DFT results

formula, symmetry, functional, result
tetragonal YFe₂Al₉, "I4₁/amd, tetragonal", r²SCAN, maximum sphere-projected spin moment 1.22 μ_B; energy of the lowest competing magnetic order relative to the lowest altermagnetic order -6.5 meV per magnetic atom
Cs2TiO(P2O7), Pnma, r²SCAN, titanium electric field gradient (V_zz) -0.92 ×10²¹ V/m²; quadrupole asymmetry parameter for titanium 0.59; Ti quadrupolar coupling constant C_Q (absolute value) 5.49 MHz; highest nuclear quadrupole resonance frequency of titanium 1.13 MHz; phosphorus electric field gradient (V_zz) 5.91 ×10²¹ V/m²; quadrupole asymmetry parameter for phosphorus 0.79
tetragonal SrYZn₂, "P4/mmm, tetragonal", r²SCAN, average Bader volume of Sr 19.7 Å³; average Bader volume of Y 19.5 Å³; average Bader volume of Zn 31.0 Å³
Hf3Rh2Ga3, P-62m, r²SCAN, mean atoms-in-molecules (AIM) charge on Hf 1.61 e; mean atoms-in-molecules (AIM) charge on Rh -1.66 e; mean atoms-in-molecules (AIM) charge on Ga -0.51 e
rhombohedral Tl₈SeI₃Cl₃, "R3̄m, rhombohedral", r2SCAN+rVV10, first-neighbor distance r(Tl–Se) 3.10 Å; first-neighbor distance r(Tl–Cl) 3.17 Å; first-neighbor distance r(Tl–I) 3.45 Å
orthorhombic AuInSn₂, "Cmcm, orthorhombic", r²SCAN, Au 5d partial density of states at the Fermi level per eV per Au atom 0.082; In 5s partial density of states at the Fermi level per eV per In atom 0.12; In 5p partial density of states at the Fermi level per eV per In atom 0.32; Sn 5s partial density of states at the Fermi level per eV per Sn atom 0.074; Sn 5p partial density of states at the Fermi level per eV per Sn atom 0.42
Sr2Cu2TeO6Br2, P21/c, r2SCAN shifted to the HSE06 gap, long-wavelength limit of the optical refractive index n_∞ 1.83; high-frequency dielectric constant ε_∞ 3.36; refractive index at a wavelength of 589 nm 1.87; long-wavelength birefringence 0.127; Δn at 589 nm 0.157; Abbe value 26
hexagonal Hf₄ZnPN₂, "P6̄m2, hexagonal", r²SCAN, Hf 5d partial density of states at the Fermi level per eV per Hf atom 0.35; Zn 3d partial density of states at the Fermi level per eV per Zn atom 0.014; P 3p partial density of states at the Fermi level per eV per P atom 0.053; N 2p partial density of states at the Fermi level per eV per N atom 0.043
trigonal LaGaI, "P3̄m1, trigonal", r2SCAN+rVV10, density of states at the Fermi level with spin-orbit coupling 0.14 per eV per atom
orthorhombic Rb₃NbS₄, "Pnma, orthorhombic", r2SCAN+rVV10, "hole mass along the a-axis 2.9 m0; hole effective mass along the b axis 3.0 m0; c-axis hole mass m_h,c 7.8 m0"
rhombohedral Li₄Pb₃O₈, "R3̄m, rhombohedral", r²SCAN, mean atoms-in-molecules (AIM) charge on Li 0.91 e; mean atoms-in-molecules (AIM) charge on Pb 2.07 e; mean atoms-in-molecules (AIM) charge on O -1.23 e
hexagonal V₂Ru₃Ir₃, "P6̄m2, hexagonal", r²SCAN, K_0 325 GPa